Calculated properties

HSE06 run on rhombohedral SnGe3Se2Te2 (R3m), -2.25% axial strain in the [1-100] direction finished: theoretical direct gap Eg,dir = 0.723 eV
GW (G0W0 from HSE06) run on hexagonal BaCaPH (P63mc) finished: theoretical direct gap Eg,dir = 3.050 eV